crystal  space group  case  functional  remark  result  measured
Ir2Ni  P-3m1  (0001) surface, 6.4 Å film  GGA-PBE  -  work function 5.56 eV  -
Ge5Si3C2  R3m  -  PBE+D3  doubtful: it includes the strain energy of another functional's geometry  formation energy 0.48 eV per atom  -
SiCO₄  C222₁  -  GGA-PBE  doubtful: it includes the strain energy of another functional's geometry  formation energy -1.77 eV per atom  -
Al₄GeO₈(001)  C2/m  15.2 Å slab  r²SCAN  -  electron affinity 4.45 eV  -
3R-InSe  -  nanosheet, 1-layer-thick film  PBE+D4  -  cleavage energy 0.31 J/m²  -
CaGaAl2As  P3m1  (11-20) surface, 6.3 Å film  GGA-PBE  -  work function 3.96 eV  -
LiBiCl₂Br₂  Cmmm  Br_{Cl}×, 24-atom cell, μ_i = μ_i(pure element)  MACE-MPA-0+D3(BJ) (machine-learned potential)  -  formation energy 0.33 eV  -
PbCdSSe  R3m  -  GGA-PBEsol  -  calculated band gap 1.03 eV  -
LiNbO3-type MgSiO₃  -  -  HSE  -  calculated band gap 6.81 eV  MgSiO3 (enstatite, Pbca): band gap 8.8 eV (300 K, normal-incidence specular reflectance)
KSbSe₂(001)  P2/c  6.3 Å slab  HSE06@PBE  -  ionization potential 5.31 eV  -
Al2AsSb  P3m1  neutral Sb vacancy, 36-atom cell  GGA-PBEsol  -  mean outward shift of the defect site's first shell of neighbours -0.221 Å; largest shift of a host atom 0.737 Å  -
beta-Si₃N₄  -  O_{N} (site 1 of 2), sublattice concentration 1/16  GGA-PBE  -  calculated widest gap near the Fermi level 3.949 eV; calculated gap between filled and empty levels 0.000 eV  undoped Si3N4 (amorphous): band gap 5.0 eV (approximate value)